Simulation summary

RbTl$_{2}$Sn$_{2}$Cl$_{7}$ (rubidium thallium tin chloride) (Imm2, #44) | r2SCAN+rVV10 shifted to the HSE06 gap | long-wavelength refractive index: 2.05 | optical dielectric constant: 4.19 | RI at 589 nm: 2.19 | optical birefringence (λ → ∞): 0.102 | birefringence at a wavelength of 589 nm: 0.167 | reciprocal dispersive power: 7.7
La3CoIn (C2/m) | r2SCAN | ⟨V$_{Bader}$⟩(La): 28.5 Å^3 | ⟨V$_{Bader}$⟩(Co): 24.9 Å^3 | ⟨V$_{Bader}$⟩(In): 40.2 Å^3
RbLaPuBr$_{6}$ (rubidium lanthanum plutonium bromide) (P$\bar{3}$1c, #163) | r2SCAN+rVV10 | mean atomic volume: 39.9 Å^3/atom
CaPt$_{2}$AlGe (calcium platinum aluminum germanide) (P4/nmm, #129) | r2SCAN | n(Pt 5d) per atom summed over filled states: 9.1 | occupied Pt 5d band centre relative to E$_{F}$: -4.03 eV | n(Al 3p) per atom summed over filled states: 2.3 | occupied Al 3p band centre relative to E$_{F}$: -3.69 eV | n(Ge 4s) per atom summed over filled states: 1.5 | occupied Ge 4s band centre relative to E$_{F}$: -9.40 eV